DFT results

At the HSE06 ΔSCF on r²SCAN+rVV10 geometries level, a Cl atom (bonded to Al of the surface; one of 2 alike) of reacted SiCl2 (split into Si (on O) and 2 × Cl (on Al)) on clean α-Al₂O₃(0001) surface (adsorbate coverage of 0.73 per nm²) (remark: not checked against measurements; other products may be lower) shows a ΔBE(Cl 2p3/2) vs. Cl bonded to Si in SiCl₂(g) of -3.18 eV.
According to r²SCAN ΔSCF on r²SCAN+rVV10 geometries, a Cl atom (in Cl3Nb; bonded to Nb; accepting an H bond from O; Cl-Nb 2.37 Å) of the adsorbed product of the step O-H* + O-NbCl4* → (O)2NbCl3* + HCl (earlier: NbCl5 binds at O-H and loses Cl as HCl) on OH-terminated amorphous SiO₂ (4.1 OH nm⁻²) (adsorbate coverage of 0.69 per nm²) (remark: not checked against measurements; one small patch, and a learned potential made the glass; the surface is metastable, as it has a lower form; the product may have lower forms) has a Cl 2p3/2 BE shift from the 5-atom average of Cl bonded to Nb in gas-phase NbCl₅ of -1.12 eV, a Cl 2p3/2 CLS, initial-state component, relative to Cl bonded to Nb in NbCl₅(g), 5-atom mean of -0.66 eV and a final-state (screening) contribution to the Cl 2p3/2 binding-energy shift relative to Cl bonded to Nb in gaseous NbCl₅, averaged over 5 such atoms of -0.46 eV.
At the PBEsol ΔSCF on r²SCAN+rVV10 geometries level, a Cl atom (bonded to Si; accepting 2 H bonds from O; one of 2 alike) of intact adsorbed SiCl4 on (0001) face of AlN with three quarters of its outermost aluminum atoms bound to OH and the remainder to H₂O (adsorbate coverage of 1.00 per nm²) (remark: not checked against measurements; the slab has an unscreened polarization field; the surface is metastable, as it has a lower form; partly dissociated, with a bond stretched by over 18%; a bond of the surface opens) shows a ΔBE(Cl 2p3/2) vs. Cl bonded to Si in SiCl₄(g) of -3.31 eV.
According to PBEsol ΔSCF on r²SCAN+rVV10 geometries, a Cl atom (bonded to 2 Zr of the surface) of reacted SiMe2Cl2 (split into C2H6ClSi (on O and Zr) and Cl (on Zr)) on bare monoclinic ZrO2(-111) (coverage 0.75 per nm²) (remark: not checked against measurements; other products may be lower) has a core-level Cl 2p3/2 binding-energy shift (relative to Cl bonded to Si in gaseous SiMe2Cl2) of -2.39 eV.
According to HSE06 ΔSCF on r²SCAN+rVV10 geometries, a Cl atom (in ClH2Si; bonded to Si) of reacted SiH2Cl2 (split into ClH2Si (on As) and Cl (on Ga)) on bare In0.5Ga0.5As(110) (coverage 0.69 per nm²) (remark: not checked against measurements; the alloy is an ordered stand-in; other products may be lower) has a ΔBE(Cl 2p3/2) vs. Cl bonded to Si in SiH₂Cl₂(g) of -1.61 eV.
According to r²SCAN ΔSCF on r²SCAN+rVV10 geometries, a Cl atom (bonded to 2 Ga of the surface) of reacted HfCl4 (split into Cl3Hf (on F and Ga) and Cl (on Ga)) on fluorinated β-Ga2O3(010), with 2.9 terminal F and 8.7 bridging F per nm² (coverage 0.73 per nm²) (remark: not checked against measurements; the surface is metastable, as it has a lower form; other products may be lower) has a ΔBE(Cl 2p3/2) vs. Cl bonded to Hf in HfCl₄(g) of -0.16 eV, an initial-state term of ΔEB(Cl 2p3/2) relative to Cl attached to Hf in HfCl₄ gas of 1.07 eV and a Cl 2p3/2 BE shift due to final-state effects, referenced to Cl bound to Hf in HfCl₄ vapor of -1.23 eV.
According to r²SCAN ΔSCF on r²SCAN+rVV10 geometries, a Cl atom (in Cl5W; bonded to W, and to Hf of the surface; one of 2 alike) of reacted WCl6 (split into Cl5W (on Hf and O) and Cl (on Hf)) on bare monoclinic HfO2(-111) (coverage 0.76 per nm²) (remark: not checked against measurements; other products may be lower) has a ΔBE(Cl 2p3/2) vs. Cl bonded to W in WCl₆(g) of -1.59 eV, an initial-state term of ΔEB(Cl 2p3/2) relative to Cl attached to W in WCl₆ gas of -0.74 eV and a Cl 2p3/2 BE shift due to final-state effects, referenced to Cl bound to W in WCl₆ vapor of -0.85 eV.
At the r²SCAN ΔSCF on r²SCAN+rVV10 geometries level, a Cl atom (in Cl4W; bonded to W, and to Ti of the surface; one of 4 alike) of reacted WCl6 (split into Cl4W (on N and Ti) and 2 × Cl (on Ti)) on clean TiN(100) (adsorbate coverage of 0.86 per nm²) (remark: not checked against measurements; other products may be lower) shows a Cl 2p3/2 binding energy shift relative to Cl bonded to W in gas-phase WCl₆ (work function of the adsorbate-free surface added) of -3.87 eV, a Cl 2p3/2 BE shift, initial-state part (adsorbate-free surface WF added, reference: Cl bonded to W in gas-phase WCl₆) of -2.07 eV and an electronic relaxation part of the work-function-corrected chlorine 2p3/2 XPS shift vs. Cl attached to W in WCl₆ vapour (Φ of the adsorbate-free surface added) of -1.80 eV.
According to r²SCAN ΔSCF on r²SCAN+rVV10 geometries, a Cl atom (bonded to 3 Ta of the surface; one of 2 alike) of reacted SiHCl3 (split into ClSi (on Ta), H (on Ta) and 2 × Cl (on Ta)) on bare Ta(110) (coverage 0.81 per nm²) (remark: not checked against measurements; other products may be lower) has a Cl 2p3/2 binding energy shift relative to Cl bonded to Si in gas-phase SiHCl₃ (work function of the adsorbate-free surface added) of -2.08 eV, a Cl 2p3/2 BE shift, initial-state part (adsorbate-free surface WF added, reference: Cl bonded to Si in gas-phase SiHCl₃) of 1.13 eV and an electronic relaxation part of the work-function-corrected chlorine 2p3/2 XPS shift vs. Cl attached to Si in SiHCl₃ vapour (Φ of the adsorbate-free surface added) of -3.21 eV.
According to PBEsol ΔSCF on r²SCAN+rVV10 geometries, a Cl atom (bonded to Si; one of 5 alike) of intact adsorbed Si2Cl6 on bare TiO₂ anatase (101) surface (adsorbate coverage of 0.86 per nm²) (remark: not checked against measurements; at best metastable, as a reacted form is lower) has a ΔBE(Cl 2p3/2) vs. Cl bonded to Si in Si₂Cl₆(g) of -0.65 eV.
At the all-electron r²SCAN ΔSCF on r²SCAN+rVV10 geometries level, a Cl atom (bonded to S; one of 2 alike) of gaseous thionyl chloride (SOCl2) (gas phase, single molecule) shows a ΔBE(Cl 2p3/2) vs. Cl bonded to H in HCl(g) of -0.96 eV.
According to PBEsol ΔSCF on r²SCAN+rVV10 geometries, a Cl atom (in Cl3W; bonded to W; one of 3 alike) of the adsorbed product of the step WCl4* → WCl3* + Cl* (earlier: WCl5 dissociates at its bond to Cl) on pristine Cu(111) (adsorbate coverage of 1.14 per nm²) (remark: not checked against measurements; the product may have lower forms) has a Cl 2p3/2 binding energy shift relative to Cl bonded to H in gas-phase HCl (work function of the adsorbate-free surface added) of -3.67 eV.
At the r²SCAN ΔSCF on r²SCAN+rVV10 geometries level, a Cl atom (bonded to 3 Au of the surface) of the adsorbed product of the step SiH2Cl2 → SiH2Cl* + Cl* on pristine Au(111) (adsorbate coverage of 0.86 per nm²) (remark: not checked against measurements; the real surface's full reconstruction is left out; the product may have lower forms) shows a Cl 2p3/2 binding energy shift relative to Cl bonded to Si in gas-phase SiH₂Cl₂ (work function of the adsorbate-free surface added) of -3.86 eV, a Cl 2p3/2 BE shift, initial-state part (adsorbate-free surface WF added, reference: Cl bonded to Si in gas-phase SiH₂Cl₂) of -0.09 eV and an electronic relaxation part of the work-function-corrected chlorine 2p3/2 XPS shift vs. Cl attached to Si in SiH₂Cl₂ vapour (Φ of the adsorbate-free surface added) of -3.77 eV.
According to r²SCAN ΔSCF on r²SCAN+rVV10 geometries, a Cl atom (in Cl3Ti; bonded to Ti; one of 3 alike) of the adsorbed product of the step O-H* + TiCl4 → O-TiCl3* + HCl on hydroxylated wurtzite ZnO(10-10) slab with surface densities of 3.0 terminal OH, 3.0 bridging OH and 3.0 H₂O per nm² (adsorbate coverage of 0.75 per nm²) (remark: not checked against measurements; the product may have lower forms) has a ΔBE(Cl 2p3/2) vs. Cl bonded to Ti in TiCl₄(g) of -3.50 eV, an initial-state term of ΔEB(Cl 2p3/2) relative to Cl attached to Ti in TiCl₄ gas of -2.51 eV and a Cl 2p3/2 BE shift due to final-state effects, referenced to Cl bound to Ti in TiCl₄ vapor of -0.99 eV.
At the PBEsol ΔSCF on r²SCAN+rVV10 geometries level, a Cl atom (in Cl2Ge; bonded to Ge, and to Ge of the surface; one of 2 alike) of reacted GeCl4 (split into Cl2Ge (on Ge) and 2 × Cl (on Ge)) on pristine p(2×2)-reconstructed Ge(100) with buckled dimers (adsorbate coverage of 0.78 per nm²) (remark: not checked against measurements; other products may be lower) shows a ΔBE(Cl 2p3/2) vs. Cl bonded to Ge in GeCl₄(g) of -2.76 eV.
At the r²SCAN ΔSCF on r²SCAN+rVV10 geometries level, a Cl atom (bonded to In, and to Ir of the surface; one of 2 alike) of intact adsorbed InCl3 on bare Ir(111) (coverage 0.98 per nm²) (remark: not checked against measurements; at best metastable, as a reacted form is lower) shows a Cl 2p3/2 binding energy shift relative to Cl bonded to In in gas-phase InCl₃ (work function of the adsorbate-free surface added) of -2.57 eV, a Cl 2p3/2 BE shift, initial-state part (adsorbate-free surface WF added, reference: Cl bonded to In in gas-phase InCl₃) of 0.29 eV and an electronic relaxation part of the work-function-corrected chlorine 2p3/2 XPS shift vs. Cl attached to In in InCl₃ vapour (Φ of the adsorbate-free surface added) of -2.86 eV.